Simulation summary

binary-encounter-Bethe (BEB) theory on Hartree-Fock orbitals with an ωB97M-V threshold predicts that gaseous Et2O (name: diethyl ether) has a peak total electron-impact ionization cross section of 12.3 Å².